Calculated properties

| formula | symmetry | case | method | remark | formation energy per atom [eV per atom] | experiment |
|---|---|---|---|---|---|---|
| LuCuP2 | P4/nmm, #129 | - | SG4 | - | -0.93 | - |
| Mn6Bi2P | P-62m, #189 | FM | DFT (PBEsol) | - | 0.15 | - |
| W3InO9 | P6mm | - | HSE06 hybrid DFT | doubtful: it includes the strain energy of another functional's geometry | -1.97 | - |
| In6Te2S | C2/m, #12 | - | DFT (PBEsol) | - | -0.20 | - |
| Ru3IrGa4 | R-3m | - | rMS-RPBEl | doubtful: it includes the strain energy of another functional's geometry | -0.39 | - |
| Bi3Sb2Se | Immm, #71 | - | SG4 | - | -0.06 | - |
| Fe3NiS6 | R-3, #148 | - | N12 | doubtful | -0.34 | - |
| Nb2CrN3 | I4/mmm, #139 | - | LAK | doubtful: it includes the strain energy of another functional's geometry | -0.91 | - |
| MnCoCl3I | P1, #1 | - | DFT (PBEsol) | not the ground state | -0.63 | - |
| La3Mg4Y | P4/mmm, #123 | - | HSE06 hybrid DFT | - | -0.15 | - |
| Ge4Sb2S7 | R-3m, #166 | - | DFT-LDA | doubtful: it includes the strain energy of another functional's geometry | -0.48 | - |
| stannous sulfide | P63mc, #186 | - | mBEEF | - | -0.25 | SnS (Pnma): formation enthalpy -105 kJ/mol, or -0.544 eV/atom |
| IrPt | Pm-3m, #221 | - | rev-vdW-DF2 | doubtful: it includes the strain energy of another functional's geometry | 0.40 | - |
| Ga2PAs | P4/mmm, #123 | - | DFT (PBEsol) | - | -0.04 | - |
| TiRuP2O8 | Amm2, #38 | - | DFT (PBEsol) | - | -1.53 | - |
| SbGaSeTe2 | R3m, #160 | - | r2SCAN+rVV10 | doubtful: it includes the strain energy of another functional's geometry | -0.24 | - |
| Ti2VSi2 | P4/mbm | - | DFT-LDA | doubtful: it includes the strain energy of another functional's geometry | -0.77 | - |
| Ti6SiC2F6 | P-31m, #162 | - | rev-vdW-DF2 | - | -2.05 | - |
| SrLi2SiTe4 | I222, #23 | - | r2SCAN meta-GGA | - | -1.01 | - |
| HfZr2Ni4Ge2Si2 | Immm | - | HSE06 hybrid DFT | - | -0.87 | - |
| Hf3MoC4 | I4/mmm, #139 | - | DFT (PBEsol) | - | -0.74 | - |
| Hf2CoIn | P4/mmm | - | WC | doubtful: it includes the strain energy of another functional's geometry | -0.27 | - |
| Ge3Si3C4 | Imm2, #44 | - | r2SCAN+D3(BJ) | doubtful: it includes the strain energy of another functional's geometry | 0.29 | - |
| CuAg6Sb2 | P-62m, #189 | - | SG4 | - | 0.14 | - |